α-cristobalite SiO2(101) with 4.9 NH2 per nm², reaction N-H* + AlMe2(OiPr) → N-AlMe(OiPr)* + CH4 (first ligand exchange), 1.63 nm² cell
functional: r2SCAN+rVV10
remark: the surface is metastable, as it has a lower form
net Bader charge of the reacting H atom at the saddle point: 0.41 e
net Bader charge of the reacting Al atom at the saddle point: 2.49 e
net Bader charge of the reacting C atom at the saddle point: -0.54 e